Na$_4$LaY$_3$Te$_8$ (space group R$\bar{3}$m) was studied in r2SCAN+rVV10, where its Te 5p PDOS per atom integrated over occupied states equals 4.8 and its tellurium 5p band centre (filled states only, valence band top at zero) equals -1.69 eV.